DFT results

Crystal & Space group & System & Functional & Volume [Å³/atom] \\
\hline
magnesium zinc oxide (Mg$_2$Zn$_3$O$_5$) & Cm, no. 8 & biaxial ε$_∥$ = -1%, (001) plane & DFT-r2SCAN & 11.7 \\